DFT results

amorphous indium gallium oxide with an atomic In:Ga ratio of 3:1, O atom (bonded to 3 In; to 4 In without the defect; 2.81 Å from the defect) at an O vacancy holding one H (charge -1; as H on metal; the missing O was bonded to 1 In and 2 Ga; nearest metals Ga at 1.8 Å, In at 2.0 Å, Ga at 2.7 Å, Ga at 3.0 Å and Ga at 3.5 Å)
functional: r²SCAN
remark: such values missed their lab check; a learned potential made the glass; it may ionize in a larger cell; metals trap two of the electrons, and in HSE06 such forms are almost never as stable as charge +1
oxygen-17 quadrupolar coupling C_Q: 3.25 MHz
electric field gradient asymmetry parameter: 0.37

freestanding HfO$_{2}$ membrane with ($\bar{1}$11) faces and 5 cation layers, derived from the monoclinic P21/c polymorph, with 1 × (O added as a peroxide) on each face per 44 Å² cell
functional: r2SCAN+rVV10
remark: not checked against measurements; the k-mesh can miss a band edge
ionisation potential averaged over the two faces: 7.26 eV
electron affinity averaged over both surfaces: 3.19 eV
calculated energy band gap (counting any surface states): 4.07 eV

amorphous In-Ga-Zn oxide (In:Ga:Zn = 2:1:3), In atom (bonded to 6 O; 2.73 Å from the defect) at interstitial H (charge -1; as a hydroxyl; nearest metals Zn at 2.3 Å, Zn at 2.4 Å, Zn at 2.5 Å, In at 2.5 Å and Zn at 2.7 Å)
functional: r²SCAN
remark: not checked against measurements; a learned potential made the glass; it may ionize in a larger cell; metals trap two of the electrons, and in HSE06 such forms are almost never as stable as charge +1; includes a lasting rearrangement of the glass; without the cell's charged background, about 0.2 eV higher per unit of positive charge; with the core hole its sign may differ
initial-state In 1s binding energy relative to the average for indium in the defect-free film: -0.73 eV
initial-state ΔBE(In 1s) vs. the same atom without the defect: -0.06 eV

the reaction Ti(CH3CH(CH3)O)3(NH2)* → Ti(CH3CH(CH3)OH)(CH3CH(CH3)O)2(NH)* on N/Ti-terminated TiN(100)
functional: harmonic transition-state theory on RPBE//rev-vdW-DF2
remark: no saddle, and the path may rise further
log10 of the rate constant of the forward reaction in s⁻¹ at 200 °C: -1.7
log10 of the rate constant of the forward reaction in s⁻¹ at 300 °C: 0.9
log10 of the rate constant of the forward reaction in s⁻¹ at 400 °C: 2.8
common logarithm of the rate constant of the back reaction in s⁻¹ at 300 °C: 12.6

elementary step CNH$_{2}$* → CNH* + H* on the Si-terminated (210) surface of TiSi (cell with b < c < a)
functional: optB88-vdW//rev-vdW-DF2
remark: not checked against measurements
energy change of the surface reaction, each species adsorbed on its own: 0.27 eV

the reaction N2H4* → NH2NH* + H* on Ir(111) precovered with 3.9 NH per nm², 1.03 nm² cell
functional: harmonic transition-state theory on optB88-vdW//rev-vdW-DF2
remark: the same calculation in rev-vdW-DF2 missed its lab check on clean surfaces' barriers; the layer has a lower arrangement that the search missed; the search may have missed a lower arrangement of the layer; any barrier to entering the layer is left out
log10 of the probability of reaction per impinging gas molecule at 300 °C, provided the layer does not block it: -0.2

Si$_{22}$C$_{22}$O$_{33}$H$_{66}$ model of organosilicate glass (SiCOH) with a methyl-to-silicon ratio of 1, reaction Si-CH3 + NH3 → Si-NH2 + CH4 of one molecule with one Si-CH3 bond, at one 1.84 Å bond picked for a low transition state, with the attacked Si bonded to 3 O and 1 C, and the leaving C to 3 H and 1 Si at angles of 111°, 111° and 112° to the bond, at the transition state
functional: r2SCAN+rVV10
remark: the glass is a bond-switching model
Bader effective charge of the Si being attacked: 3.18 e
QTAIM charge of the leaving C atom: -0.50 e
net atomic charge of the molecule's N from Bader analysis: -1.52 e
Bader charge q(H) of the transferred atom: 0.46 e

interstitial Mg atom in organosilicate glass (SiCOH) with one methyl per three Si atoms, charge 0, mean over cells' lowest sites
functional: PBEsol on r2SCAN geometries
remark: not checked against measurements; the glass is a bond-switching model
solution energy referenced to bulk Mg: 0.77 eV
solution energy relative to a free Mg atom: -0.94 eV

near-interface Ga dangling bond backed by three N, SiO$_{2}$ on the polar faces of GaN, 0.7 Å into the GaN from interface 1, the Ga face, (0001), of GaN against SiO2, total charge 0, reaction: among the atoms of Ga• + HCl, a step that breaks O-H and forms Ga-Cl
functional: r2SCAN+rVV10
remark: one path at one site in one model; the products have a lower arrangement; not checked against measurements
reaction energy ΔE$_{r}$ (E$_{FS}$ − E$_{IS}$): 0.88 eV

CH$_{4}$ on the bare ruthenium (0001) surface, coverage 0.99 per nm², intact
functional: vdW-DF2
remark: the same calculation in r2SCAN+rVV10 missed its lab check
adsorption energy, negative when adsorption is favourable: -0.13 eV

BMe3 adsorbed on bare α-Al2O3(0001), coverage 0.73 per nm², intact
functional: r2SCAN+rVV10
total Bader charge summed over the adsorbate atoms, net of nuclear charge: -0.05 e
vacuum level shift ΔE$_{vac}$ due to adsorption: -0.19 eV

two paired substitutional Sc on Al sites at the 180° domain boundary on the (11$\bar{2}$0) plane in wurtzite AlN, the armchair inversion boundary, charge 0, defect at (0.333, 0.667, 0) and (-0.333, 0.333, -0.5) of the non-polar parent's cell, one defect per 107 Å² of wall, wall moving held flat
functional: r2SCAN on r2SCAN+rVV10 geometries
remark: not checked against measurements
overall barrier to wall passage through the defect, lower-barrier direction: 2.150 eV
overall DW propagation barrier across the defect site (harder direction): 2.168 eV
pristine-wall migration barrier for the same area of wall: 2.048 eV

the gas-phase dissociative ionization e⁻ + SiMe(OMe)2 → SiMe(OMe) + OCH3⁺ (rearranged) + 2 e⁻
functional: r2SCAN-D4//ωB97X-D3(BJ)
remark: not checked against measurements
thermochemical onset at 0 K: 10.83 eV

gaseous TiCl3(OtBu)⁺, doublet, cation of: (tert-butoxo)trichlorotitanium
functional: ωB97X-D3(BJ)
remark: the ion is at best metastable
shortest center-to-ligand Ti-Cl distance: 2.129 Å
longest Ti(center)–Cl(ligand) distance: 2.142 Å
titanium–oxygen distance: 1.885 Å
narrowest Cl–Ti–Cl angle: 111 °
θ$_{max}$(Cl–Ti–Cl): 112 °
smallest angle between Ti–Cl and Ti–O bonds at the same Ti atom: 105 °

4H-SiC, sodium dopant on a silicon site, 4H polytype, quasi-cubic (k) Si site, neutral, 3 unpaired electrons, 1e20 defects/cm³, averaged over directions
functional: PBEsol (partly with r2SCAN force constants) + T-matrix and Boltzmann transport
remark: the same calculation in r2SCAN missed its lab check; leaves out scattering by the defect's spin or reorientation; the change in the bonds probably reaches beyond the atoms calculated; from a small supercell, whose images affect the defect strongly
thermal conductivity (lattice part, 200 K): 272 W/(m K)
thermal conductivity (lattice part, 400 K): 124 W/(m K)
thermal conductivity (lattice part, 600 K): 85.6 W/(m K)

amorphous In-Ga-Zn oxide (In:Ga:Zn = 2:1:1), In atom (bonded to 6 O at 2.07 to 2.32 Å), defect-free, quenched sample 3
functional: r2SCAN with semicore states
remark: such values missed their lab check, which had only other elements; a learned potential made the glass
¹¹⁵In nuclear quadrupole coupling constant (C_Q): -237 MHz

[NbF$_{6}$(H$_{2}$O)]- (solvent: water), capped trigonal prismatic, singlet
functional: ωB97M-V/SMD//B3LYP-D4 with 12 explicit outer waters
total charge on the outer waters from IAO population analysis: -0.02 e

reaction Co(tmeda)* → Co(CH3N(CH2)CH2CH2N(CH3)CH3)* + H* on Si-terminated CoSi2(111), tmeda: tetramethylethylenediamine
functional: rev-vdW-DF2
remark: this method puts whole depositions too far uphill
energy change of the surface reaction, each species adsorbed on its own: 0.10 eV

the gas-phase dissociation AlH3(NEtMe2) → AlH3 + NEtMe2
functional: PBE0-D3(BJ)//ωB97X-D3(BJ)
remark: not checked against measurements
bond dissociation energy D_0: 1.35 eV

gaseous Zn(OEt)2, name: diethoxozinc
functional: binary-encounter-Bethe (BEB) theory on Hartree-Fock orbitals with an ωB97M-V threshold
remark: not checked against measurements
electron-impact ionization rate constant (Maxwellian EEDF, T$_{e}$ = 2 eV): 2.4e-16 m³/s
electron-impact ionization rate constant (Maxwellian EEDF, T$_{e}$ = 3 eV): 2.2e-15 m³/s
electron-impact ionization rate constant (Maxwellian EEDF, T$_{e}$ = 5 eV): 1.6e-14 m³/s
electron-impact ionization rate constant (Maxwellian EEDF, T$_{e}$ = 10 eV): 9.3e-14 m³/s

H interstitial in amorphous In-Zn-O (In:Zn = 1:5), 150-atom sample no. 6
functional: DD-PBE0 + transition-state theory with r2SCAN prefactors
remark: a learned potential made the glass; the activation energy is too high, to judge by measurements; the highest saddle's energy is only estimated
E$_{a}$ of defect diffusion in charge state +1, 100–400 °C: 0.91 eV
log₁₀(D₀ / cm² s⁻¹) for charge state +1, 100–400 °C: -2.1

the reaction NH3* + Cl* → NH2* + HCl* on Al/Co-terminated CoAl(110)
functional: rev-vdW-DF2
nitrogen-hydrogen distance in the activated complex (bond being broken): 2.24 Å
H-Cl separation at the saddle point for the nascent bond: 1.32 Å
transition-state imaginary-mode wavenumber with immobile slab atoms, sign dropped: 118 cm^-1
Q$_{ads}$^TS (Bader, net): -0.67 e
zero-point energy contribution to the forward activation barrier: -0.15 eV

am-Ga$_{2}$O$_{3}$, Ga atom (bonded to 4 O at 1.80 to 1.90 Å), defect-free, quenched sample 1
functional: r2SCAN with semicore states
remark: such values missed their lab check; a learned potential made the glass; the sign means little, as η is near 1
NQCC C_Q for Ga-71: -22.1 MHz

Mo adatom on Mo(100)
functional: transition-state theory on r2SCAN+rVV10 with PBEsol's prefactor
remark: this method missed its lab check on barriers; the search for paths was incomplete; a lower route may have been missed; a saddle lies slightly off the traced path; probably depends on the cell's size; the slab's magnetism may be an artefact
single-path hopping rate in the most favourable direction at 25 °C: 1.4e-20 s⁻¹
single-path hopping rate in the most favourable direction at 100 °C: 4.6e-14 s⁻¹
single-path hopping rate in the most favourable direction at 250 °C: 1.2e-06 s⁻¹
single-path hopping rate in the most favourable direction at 400 °C: 0.015 s⁻¹